Calculated properties

Ca₄NiO₅ (P2₁/m, No. 11); r²SCAN+U; density: 3.90 g/cc; ΔE vs. competing phases: 52 meV per atom
Cr₃TeBr₆F (P3m1, No. 156); r²SCAN+rVV10; cell volume per atom: 25.0 A^3/atom